We ran DFT-HSE06 on Se1 Sn2 Te1 (R3m) and found that its calculated E_g is 0.22 eV.

We ran HSEsol on Ag6 Bi5 Cl36 Cs12 I1 (C2/m) and found that its formation energy is -1.39 eV atom⁻¹.

When TaNb2O6 (P-421m) is calculated with DFT-r2SCAN (remark: the magnetic order is undecided), the magnetization M is 0.00 μB per atom.

We ran DFT-r2SCAN on Bi1 O7 Tl1 Y2 (P2₁/c) and found that its ρ is 7.57 g/cc, its formation energy ΔE_cp relative to the most competing phases is 34 meV atom⁻¹ and its cohesive energy E_c is 5.20 eV atom⁻¹.

We ran DFT-r2SCAN on Ca1 Fe2 O5 Sr1 (P2₁2₁2₁) and found that its ρ is 4.57 g/cc, its formation energy ΔE_cp relative to the most competing phases is 2 meV atom⁻¹ and its cohesive energy E_c is 5.45 eV atom⁻¹.

We ran DFT-r2SCAN on Hf4 Lu2 S12 Sr1 (P3̄1m) and found that its ρ is 5.32 g/cc, its formation energy ΔE_cp relative to the most competing phases is 21 meV atom⁻¹ and its cohesive energy E_c is 5.76 eV atom⁻¹.

We ran DFT-r2SCAN on Sr2ThIr8PbGe6Si2 (P4mm) and found that its magnetization M is 0.00 μB per atom.

We ran DFT-r2SCAN on Ga20 Nb4 O40 Si1 (C2/m) and found that its volume is 11.2 Å^3/atom.

When a neutral O vacancy in MgAl2O4 spinel (Fd-3m) (O-rich) is calculated with DFT-r2SCAN, the formation enthalpy is 7.23 eV.

When the Al2 Be13 P28 Si13 (1 0 0) surface (P1) is calculated with DFT-r2SCAN (remark: may be polar), the specific surface energy is 1.35 J/m^2.

We ran the study of a defect (r²SCAN+rVV10, against HSE06's band edges) on an interstitial hydrogen atom in B13 C1 Mg1 Na1 (Ima2) and found that its defect formation energy E_f (E_F at midgap, most favorable chemical potentials) is 1.04 eV and its formation energy of H_i⁺ at the VBM is -0.31 eV.

We ran DFT-r2SCAN on Gd1 O4 Pa1 (R3̄m) and found that its ρ is 9.43 g/cc and its cohesive energy E_c is 7.60 eV atom⁻¹.